According to PET-OMAD-S (machine-learned potential), Ca2Os2Ge2C [C2/m] (+2.4% shear deformation between [010] and [001]) has a strain-induced change in total energy of 1.803 meV/atom and a shearing stress of 1.336 GPa.